At the r2SCAN meta-GGA level, YNbN2 (space group P63/mmc) shows a theoretical density of 7.16 g/cm³, a formation energy ΔEcp relative to the most competing phases of 0 meV per atom and a cohesive energy per atom of 6.68 eV per atom.

According to Boltzmann equation in the hybrid HSE06, Cs2Zn3Te4 (space group Ibam) (temperature: 300) has an orientationally averaged κph at T = 300 K from the BTE with HSE06 force constants of 0.56 W/m-K, a lowest principal lattice thermal conductivity (LTC) at 300 K from an HSE06 phonon BTE calculation of 0.35 W/m-K, an anisotropy factor κ_lat(max)/κ_lat(min) at T = 300 K from the BTE with the HSE06 hybrid functional of 2.03, an average phonon linewidth-to-frequency ratio at 300 K from the Boltzmann transport equation with HSE06 of 3.22 % and a relative coherence contribution to the lattice thermal conductivity at 300 K (BTE, HSE06) of 20.55 %.

At the HSE06 hybrid DFT level, LuGdO3 (space group R-3, no. 148) shows a calculated E_gap of 5.70 eV.

At the DFT (PBEsol) level, Zn2Rb2P2Cl (space group I4/mmm, no. 139) shows a total magnetic moment per atom of 0.00 μ_B/atom.

According to HSE06 hybrid DFT, RhInO3 (space group R-3, no. 148) has a calculated lowest direct bandgap of 3.18 eV and a calculated fundamental gap including spin–orbit effects of 2.88 eV.

At the PBEsol, from the optical spectrum level, Al4FeMnN6 (space group R3m, no. 160) (wavelength: 555, thickness: 200) shows a free-carrier plasma energy of 2.56 eV.

At the r2SCAN meta-GGA level, Al6MgCa3O12 (space group R3m, no. 160) shows a theoretical density of 2.39 g/cm³, a formation energy ΔEcp relative to the most competing phases of 86 meV per atom and a cohesive energy per atom of 6.00 eV per atom.

According to optB86b-vdW, HgP2 (space group P6_3/mmc, no. 194) has an atomic volume of 22.7 Å3/atom.

According to HSE06 hybrid DFT, Be2Si3CN4 (space group Cmc2_1, no. 36) has a calculated E_gap of 4.36 eV.

According to DFT (PBEsol), KNiGa4As2 (space group R-3m) has a total magnetic moment per atom of 0.00 μ_B/atom.

At the LAK level, CaSiP2 (space group I-42d, no. 122) shows a ΔEf of -0.77 eV per atom.

According to r2SCAN meta-GGA, a (311)-oriented surface of Tc2MoW (space group Fm-3m, no. 225) has a WF of 4.15 eV.